According to DFT (PBEsol), Cu self-diffusion along the Σ3 (111)[1-10] symmetric tilt grain boundary in fcc Cu (remark: the same calculation in r2SCAN missed its lab check) has a vacancy formation energy E_v^f (Cu) of 1.27 eV and an E_f(Cu_i) of 3.58 eV.